* tetragonal CsPb2Br5 (space group I4/mcm): PET-OMAD-S (machine-learned potential) formation energy -1.3 eV/atom
* rhombohedral LiVC2O6 (space group R32): PBE formation energy -1.7 eV/atom